Computed values

Crystal & Method & Remark & Area-normalized resistance [fΩ m²] & ⟨R⟩ for electrons impinging from the (1 $\bar{5}$ 3) grain [%] & ⟨R⟩ for electrons impinging from the (1 $\bar{1}$7 5) grain [%] & G/A (Landauer) [×10¹⁵ S/m²] \\
\hline
asymmetric 21.8° grain boundary (1 -5 3)/(1 -17 5) (Σ21) in fcc Cu & PBEsol + Landauer transport & the same calculation in r2SCAN missed its lab check & 0.136 & 14.1 & 13.0 & 0.9939 \\